First-principles data

r²SCAN + SOC predicts that BaInNbO$_5$ (C2/c, monoclinic) has an E$_g$ (r2SCAN+SOC) of 3.06 eV.